First-principles data

With r²SCAN molecular dynamics, we obtain for one impact of a neutral 30 eV Ar atom on graphite(0001) (incident along the normal, on a line that passes 0.08 Å from C at the top and 1.36 Å from C at the top, slab at 0 K) (remark: not checked against measurements; one trajectory, not a mean) a number of the slab's bonds left broken of 0.00.
Calculations on one impact of a neutral 15 eV Ar atom on bare monoclinic HfO2(-111) (incident along the normal, on a line that passes 0.80 Å from O 1.2 Å below the top and 1.59 Å from Hf 1.2 Å below the top, slab at 0 K) with r²SCAN molecular dynamics (remark: not checked against measurements; one trajectory, not a mean) yield a number of the slab's bonds left broken of 0.00.
Calculations on one impact of a neutral 6.8 eV Xe atom on bare Pt(111) (incident at 30° from the normal, on a line that passes 1.11 Å from Pt at the top and 1.77 Å from Pt at the top, slab at 0 K) with r²SCAN molecular dynamics (remark: not checked against measurements; one trajectory, not a mean) yield a number of the slab's bonds left broken of 0.00.
With r²SCAN molecular dynamics, we obtain for one impact of a neutral 25 eV He atom on pristine tungsten (100) surface (incident along the normal, on a line that passes 1.46 Å from W at the top and 1.59 Å from W at the top, slab at 0 K) (remark: not checked against measurements; one trajectory, not a mean) a number of the slab's bonds left broken (between the atoms that remain, after relaxing) of 0.00.
Calculations on one impact of a neutral 35 eV Ar atom on dimerized Si(100) (2×1) with a single Br chemisorbed on every dimer atom (incident along the normal, aimed at a point 0.1 Å from the highest Si atom, on a line that passes 0.77 Å from Br 2.1 Å above the top and 0.10 Å from Si at the top, slab at 0 K) with r²SCAN molecular dynamics (remark: not checked against measurements; a longer run might end differently; one trajectory, not a mean) yield a number of the slab's bonds left broken (between the atoms that remain, after relaxing) of 3 and a number of new bonds in the slab (between the atoms that remain, after relaxing) of 3.
With r²SCAN molecular dynamics, we obtain for one impact of a neutral 15 eV Ar atom on pristine copper (111) surface (incident along the normal, on a line that passes 0.71 Å from Cu at the top and 1.90 Å from Cu at the top, slab at 0 K) (remark: not checked against measurements; one trajectory, not a mean) a number of the slab's bonds left broken of 0.00.
Calculations on one impact of a neutral 35 eV Ar atom on bare Ru(0001) (incident along the normal, aimed at a point 0.1 Å from the middle of the widest gap between the top atoms, on a line that passes 1.46 Å from Ru at the top and 1.58 Å from Ru at the top, slab at 0 K) with r²SCAN molecular dynamics (remark: not checked against measurements; one trajectory, not a mean) yield a number of the slab's bonds left broken of 0.00.